First-principles data

Q: What does DFT (r2SCAN) give for SrVRuAs2 in I-4m2?
A: The largest sphere-integrated spin magnetic moment is 1.36 μ_B.

Task: estimate the DFT (r2SCAN) result for V2Co3Ga3 in #71.
Answer: largest sphere-integrated spin magnetic moment 0.89 μ_B